crystal	symmetry	case	measured	method	remark	result
CdI2-type MgI2	P-3m1	-	-	DFT-LDA	-	hole effective mass (harmonic mean over directions) 0.646 m_e
rhombohedral AgBiPI	R3m	-	-	PBE+D3(BJ)	doubtful	arithmetic mean of the Voigt and Reuss shear moduli 10.79 GPa; Young's modulus (Voigt–Reuss–Hill average) 30.27 GPa; elastic stiffness constant C11 78.86 GPa; elastic stiffness constant C12 41.15 GPa; elastic stiffness constant C13 42.43 GPa; elastic stiffness constant C33 61.54 GPa
CoSbH3	Cmcm	-	-	rev-vdW-DF2	-	average DOS within approximately ±0.2 eV of the Fermi level 0.157 states/eV per atom
zincblende indium arsenide	F-43m	(001) in-plane biaxial strain of -1%	-	DFT (PBE)	doubtful: it includes the strain energy of another functional's geometry	energy difference ΔE with respect to the unstrained lattice 5.332 meV/atom
wurtzite InN	P63mc	at 0.5 GPa	InN (wurtzite, P63mc) at ambient pressure: band gap = 0.69 eV (298 K)	HSE06 hybrid DFT	-	calculated E_gap 0.58 eV
trigonal Zn4S2SeTe	P3m1	P3m1 ordering, 30% unlike pairs	-	PET-OMat-S (machine-learned potential)	-	average volume per atom 23.3 Å3/atom
ordered TiS0.5Se1.5	-	sheet, fixed Sn2SSe3 cell	-	DFT (PBEsol)	doubtful	average electron effective mass 1.01 m_e
cubic Sn2TiBiO6	Fm-3m	-	-	SevenNet-0 (machine-learned potential)	-	lowest ω_opt(Γ) (< 0 if imaginary) -205.6 cm⁻¹
tetragonal In2MoO6	P42/mnm	-	-	DFT (PBE)	-	average electron effective mass 0.57 m_e
orthorhombic TiWSi4	Amm2	uniaxially strained by -3.6% along [001]	-	rSCAN	-	average DOS within approximately ±0.2 eV of the Fermi level 0.445 states/eV per atom
rhombohedral MnRuPt4Al2	R-3m	-	-	r2SCAN meta-GGA	-	average DOS within approximately ±0.2 eV of the Fermi level 0.692 states/eV per atom; spin polarization around the Fermi energy -14.39 %; maximum local spin moment 3.897 Bohr magnetons
Ta3NbO10	Amm2	+1% uniaxial strain along [100]	-	HSE06 hybrid DFT	-	calculated minimum direct band gap 4.195 eV
trigonal lithium hexafluorozirconate	-	-	-	r2SCAN meta-GGA	doubtful	hole effective mass (harmonic mean over directions) 2.358 m_e
trigonal BiSbTe2	P3m1	(0001) in-plane biaxial strain of -3.6%	-	PBE+D3(BJ)	-	cell parameter a 4.206 Å; lattice constant c 24.58 Å; calculated density 7.751 g cm⁻³; average nearest-neighbor distance 3.025 Å; minimum distance from Te to its nearest neighbors 2.980 Å; distance from tellurium to the furthest atom in its first coordination sphere 3.411 Å
orthorhombic Na2Bi2S3Se	Imm2	uniaxially strained by -0.8% along [001]	-	DFT (PBE)	-	average volume per atom 24.6 Å3/atom
SrAl2ZrO6	R32	-	-	DFT (PBEsol)	-	calculated density 5.359 g cm⁻³; average nearest-neighbor distance 1.956 Å; cell parameter a 5.261 Å; lattice constant c 12.75 Å; average distance from the Sr site to its 12 nearest neighbors 2.651 Å